Simulation summary

Q: What does GGA-PBE give for cubic perovskite lanthanum manganite?
A: The magnetic moment per atom is 0.7 μB/atom.

Task: estimate the GGA-PBEsol result for InSbSTe2 (No. 6).
Answer: enthalpy of formation -0.2 eV atom⁻¹

Task: estimate the SevenNet-0 (machine-learned potential) result for simple cubic arsenic.
Answer: Hill-averaged shear modulus GH 48.09 GPa, Hill Young's modulus EH 119.6 GPa, second-order elastic constant C11 243.1 GPa, second-order elastic constant C12 -5.00 GPa, second-order elastic constant C44 22.29 GPa and polycrystalline Poisson's ratio ν (Hill average) 0.243
As measured, As (R-3m) has a Young's modulus of 75.8 GPa.

Q: What does r²SCAN give for indium monotelluride (No. 225) (+1% biaxial strain in the (001) plane, other dimensions held)?
A: The density of states within about 0.2 eV of the Fermi energy is 0.482 states/eV per atom, the total energy per atom referenced to zero strain is 1.880 meV/atom and the average in-plane stress (tensile positive) is 0.924 GPa.

Task: estimate the rev-vdW-DF2 result for Sn2SSe (No. 166).
Answer: enthalpy of formation -0.5 eV atom⁻¹

Task: estimate the GFN1-xTB (tight binding) result for WMoSe4 (No. 187).
Answer: lowest q = 0 optical phonon frequency ν_opt (minus sign if imaginary) 20.23 cm-1

Q: What does LDA give for In4PAs3 (No. 35)?
A: The calculated VBM–CBM gap is 0.0 eV.

Q: What does LDA give for Tl3AsS3 (R3m) (+2% biaxial strain in the (11-20) plane, other dimensions held)?
A: The calculated direct gap Eg,dir is 0.837 eV.